When Y4ZrRh3 (#140) is calculated with r²SCAN, the magnetic moment is 0.07 μB per atom.

We ran r²SCAN on La4Rh (#6) and found that its magnetic moment is 0.12 μB per atom.

When Y2Sc2CBr4Cl (#12) is calculated with r2SCAN+rVV10, the magnetic moment is 0.04 μB per atom.

We ran r²SCAN on Ti6ZnIn (Pm-3) and found that its magnetic moment is 0.00 μB per atom.

We ran r2SCAN+rVV10 on Ca6RuSb2 (P-62m) and found that its magnetic moment is 0.00 μB per atom.

We ran r2SCAN+U on MnHfSnO6 (P42nm) and found that its magnetic moment is 0.00 μB per atom.

When Ce2NpTaN6 (#14) is calculated with r²SCAN, the magnetic moment is 0.20 μB per atom.

When Cs2TcI6 (#225) is calculated with r2SCAN+rVV10, the magnetic moment is 0.00 μB per atom.

When NaCrHfO4 (Imma) is calculated with r2SCAN+U, the magnetic moment is 0.00 μB per atom.

When SrCa2MgNi (#123) is calculated with r²SCAN, the magnetic moment is 0.11 μB per atom.

When La2MgMnO6 (#12) is calculated with r2SCAN+U, the magnetic moment is 0.00 μB per atom.

We ran r2SCAN+rVV10 on BaSrPdGa (R3m) and found that its magnetic moment is 0.04 μB per atom.

We ran r²SCAN on Mn2NiRh9 (#123) and found that its magnetic moment is 0.22 μB per atom.

When Y4Mg3Au (#123) is calculated with r²SCAN, the magnetic moment is 0.08 μB per atom.

We ran r²SCAN on Cr2NiIr8 (#12) and found that its magnetic moment is 0.00 μB per atom.

When HfMn2Co9 (#166) is calculated with r²SCAN, the magnetic moment is 1.86 μB per atom.

We ran r2SCAN+U on TlCaVF6 (Imma) and found that its magnetic moment is 0.22 μB per atom.

When Ni3Pt5 (#123) is calculated with r²SCAN, the magnetic moment is 0.58 μB per atom.

When CsRe(PO4)2 (#147) is calculated with r²SCAN, the magnetic moment is 0.00 μB per atom.

We ran r²SCAN on Fe4NiIr5 (#12) and found that its magnetic moment is 0.00 μB per atom.

When K4PdPu3O12 (#229) is calculated with r2SCAN+U, the magnetic moment is 0.40 μB per atom.

We ran r²SCAN on LaCo2Zn3 (Pmma) and found that its magnetic moment is 0.00 μB per atom.

We ran r2SCAN+U+rVV10 on RbAgFeBr5 (#15) and found that its magnetic moment is 0.00 μB per atom.

We ran r²SCAN on YFe5 (#216) and found that its magnetic moment is 2.04 μB per atom.